First-principles data

C5FeS5 (C2/c), pressurized to 4 GPa by rev-vdW-DF2 → calculated bandgap energy 1.47 eV
Sb2Se2Te (R-3m), +1% uniaxial strain along [0001] by HSE06+D3 → cell length a 4.084 angstrom, c-axis lattice parameter 30.00 angstrom, theoretical density 6.083 g/cc, mean nearest-neighbor separation 2.856 angstrom, shortest Te nearest-neighbour distance 3.128 angstrom, distance from tellurium to the furthest atom in its first coordination sphere 3.128 angstrom [measured: unstrained Sb2Se2Te (tetradymite type, R-3m): a = 4.115 Å]
Sc3RuIr2Al3 (P-62m) by DFT-PBEsol (remark: doubtful) → DOS within ~0.2 eV of E_F 0.777 states/eV per atom
KTlO (C2/m) by DFT (LDA) → CBM effective mass 0.38 mₑ
MgLaCu2Sb2 (P-3m1) by PET-OMat-S (machine-learned potential) → elastic stiffness c44 35.08 GPa, Poisson's ratio (Hill) 0.322, longitudinal wave velocity of the polycrystalline aggregate 3.932 km s⁻¹, polycrystalline transverse sound velocity 2.014 km s⁻¹, θ_D from the mean sound velocity 241.1 K
Au2SiSe3 (Cc) by DFT-HSE06 → calculated bandgap energy 1.75 eV
half-Heusler ErNiBi (F-43m) by DFT-PBEsol → elastic stiffness c12 39.28 GPa, elastic stiffness c44 38.06 GPa, maximum spin magnetic moment on a single atom 2.622 μ_B, Poisson's ratio (Hill) 0.259, longitudinal wave velocity of the polycrystalline aggregate 3.587 km s⁻¹, polycrystalline transverse sound velocity 2.046 km s⁻¹
Ca2MnO3Br (P4/nmm) by r2SCAN+D3(BJ) (remark: not the ground state) → incompressibility 56 GPa
IrIn2 (Fddd), +3% equibiaxial strain in (001) by optB88-vdW → volume per atom 21.5 Å³/atom
Y3Fe2Au (P4/mmm) by HSEsol (remark: doubtful) → volume per atom 22.2 Å³/atom
Pd4Si (P4/nmm) by DFT-r2SCAN → cell length a 3.954 angstrom, c-axis lattice parameter 9.715 angstrom, theoretical density 9.922 g/cc, mean nearest-neighbor separation 2.488 angstrom, shortest Pd nearest-neighbour distance 2.389 angstrom, distance from palladium to the furthest atom in its first coordination sphere 2.834 angstrom [measured: Pd4Si (amorphous): density 10.25 g/cm³]
YIrAgAl5 (C2/m), -2% uniaxial deformation along [010] by DFT-HSE06 → DOS within ~0.4 eV of E_F 0.278 states/eV per atom, elastic strain energy 2.924 meV/atom, uniaxial stress σ (positive in tension) -2.788 GPa